optB88-vdW//r2SCAN+rVV10 gives the reaction aniline → NHPh* + H* (by N-H scission) on clean (100) surface of copper (1.01 nm² cell) (remark: r2SCAN+rVV10 missed its lab check on barriers) an activation energy from the adsorbed state of 1.21 eV and a transition-state energy relative to the separated reactants of 0.30 eV.
HSE06-D3(BJ)//r2SCAN+rVV10 gives the reaction [C2H3O2]* + Ta(NMe2)5 → NMe2* + [C2H3O2]Ta(NMe2)4 (Ta(NMe2)5 = pentakis(dimethylamido)tantalum) at a full inhibitor layer of acetic acid (bound by AcOH + OH* → C2H3O2* + H2O; 3.4 per nm²), less one molecule per cell, on amorphous SiO2 film surface with an areal OH density of 4.1/nm² (1.45 nm² cell) (remark: not checked against measurements; one patch of a glass that a learned potential made; the slab has a lower form) an E(adsorbed products) − E(separated reactants) of -0.81 eV.
HSE06 gives wurtzite GaN with Li on 12.5% of the cation sites and Hf on 25% of the cation sites (stress-free, one quasi-random Ga30Hf12Li6N48 cell, single domain) (remark: not checked against measurements) a piezoelectric coefficient e33 of 2.69 C/m2, a piezoelectric coefficient e31 of -0.48 C/m2, a piezoelectric coefficient e15 of -0.17 C/m2 and an effective thin-film piezoelectric coefficient e31,f of -2.30 C/m2.
r2SCAN predicts that H in an interstitial site at the coherent twin boundary with (10-11) twin plane in ruthenium metal (P63/mmc, #194) (remark: not checked against measurements) has an E_seg at the most favorable fault site, negative for attraction to the fault of -0.058 eV.